{"formula": "monoclinic HfO2", "sg": "P21/c", "case": "Ti_Hf–Y_Hf complex, charge 0, spin 1/2, about C1 symmetry, nucleus: Hf with 7 O at 2.01 to 2.28 Å, 2.16 Å from the atom with the most spin", "xc": "DD-PBE0 on HSE06 geometries", "remark": "a lower, rearranged state exists; the isotropic part lacks core polarization", "¹⁷⁷Hf isotropic hyperfine parameter a_iso [MHz]": -13.0, "axial part (A∥ − A_iso)/2 of the ¹⁷⁷Hf hyperfine tensor [MHz]": 0.59}
{"formula": "HfSiO4", "sg": "I41/amd", "case": "Si_Hf–Si_Hf complex, charge +1, spin 1/2, about C1 symmetry, nucleus: Hf with 8 O at 2.11 to 2.28 Å, 4.55 Å from the atom with the most spin", "xc": "r²SCAN on HSE06 geometries", "remark": "the isotropic part lacks core polarization", "¹⁷⁷Hf isotropic hyperfine parameter a_iso [MHz]": -1.24, "axial part (A∥ − A_iso)/2 of the ¹⁷⁷Hf hyperfine tensor [MHz]": 0.07}